Computed values

Experiment gives Ni3Al (Pm-3m) a saturation moment per atom of 0.0563 μB (magnetization measurement). L12 trinickel aluminide was studied in PBE, where its magnetic moment per atom equals 0.12 Bohr magnetons per atom.
Within rSCAN, ScRuFe₂O₆ (space group No. 146) is found to have a magnetic moment per atom of 0.10 Bohr magnetons per atom.
NbMn₂Al (space group No. 225) (spins alternating (111) planes) was studied in WC, where its magnetic moment per atom equals 0.00 Bohr magnetons per atom.
MnFe₂ (space group No. 12) (-1.2% uniaxial strain along [001]) was studied in LDA, where its magnetic moment per atom equals 0.00 Bohr magnetons per atom.
Within PBEsol, KBiRu2O6 (space group Imm2) (-4.5% uniaxial strain along [001]) is found to have a magnetic moment per atom of 0.32 Bohr magnetons per atom.
FeRhNi₂ (space group No. 156) was studied in PW91, where its magnetic moment per atom equals 1.15 Bohr magnetons per atom.
Within PBEsol, Cu₆RuPdN₂ (space group No. 123) is found to have a magnetic moment per atom of 0.17 Bohr magnetons per atom.
Within PBEsol+U, Li2MnF5 (space group C2/c) (-1% uniaxial strain along [010]) (remark: not the ground state) is found to have a magnetic moment per atom of 0.50 Bohr magnetons per atom.
Within PBE, ZrNbTi2O8 (space group C222) (+1.6% biaxial strain in the (010) plane) is found to have a magnetic moment per atom of 0.03 Bohr magnetons per atom.
Within r²SCAN, CrMnPGe (space group No. 156) (remark: not the ground state) is found to have a magnetic moment per atom of 0.68 Bohr magnetons per atom.
CrRuPt₂Cd₂ (space group No. 160) was studied in RPBE (remark: doubtful), where its magnetic moment per atom equals 0.35 Bohr magnetons per atom.
Within WC, a freestanding sheet of MnBiSbSe₄ is found to have a magnetic moment per atom of 0.71 Bohr magnetons per atom.
In the lab, MnSi (P213) shows a saturation moment per atom of 0.2 μB (B20, spontaneous moment per Mn; helimagnetic in zero field). Within LDA, FeSi-type manganese monosilicide is found to have a magnetic moment per atom of 0.50 Bohr magnetons per atom.
A freestanding sheet of GdLuBr₆ was studied in PW91+U, where its magnetic moment per atom equals 0.88 Bohr magnetons per atom.
Within PBEsol, Ba₂TiRuO₆ (space group No. 123) (remark: doubtful) is found to have a magnetic moment per atom of 0.06 Bohr magnetons per atom.
Ni₂MnSi (space group No. 225) was studied in LDA, where its magnetic moment per atom equals 0.88 Bohr magnetons per atom.
RuRhCo₂ (space group No. 65) (+1.6% biaxial strain in the (001) plane, other dimensions held) was studied in RPBE, where its magnetic moment per atom equals 0.59 Bohr magnetons per atom.
Within LDA, chromium(II) bromide (CrBr₂) (space group No. 12) (at 1.5 GPa) (remark: not the ground state; doubtful: it relaxed to a cell whose proportions differ from the given one's by over 8%) is found to have a magnetic moment per atom of 1.33 Bohr magnetons per atom.
A freestanding sheet of ZrTiBi₂Br₂ was studied in revPBE (remark: doubtful), where its magnetic moment per atom equals 0.07 Bohr magnetons per atom.
Experiment gives CrO2 (rutile, P42/mnm) a saturation moment per atom of 0.67 μB (magnetization). Within PBE, chromium dioxide (CrO₂) (space group No. 62) (spins alternating (010) planes) is found to have a magnetic moment per atom of 0.00 Bohr magnetons per atom.
Within PBEsol, Ca₂Mn₃O₈ (space group No. 12) is found to have a magnetic moment per atom of 0.69 Bohr magnetons per atom.
Within PBE+U, KCr₄Mn₃O₁₂ (space group No. 204) is found to have a magnetic moment per atom of 1.10 Bohr magnetons per atom.
MnB2O4F (space group P32) was studied in PBE+U, where its magnetic moment per atom equals 0.50 Bohr magnetons per atom.
Within r²SCAN, LaPdFeGe₂ (space group No. 22) (-2.4% biaxial strain in the (001) plane) is found to have a magnetic moment per atom of 0.00 Bohr magnetons per atom.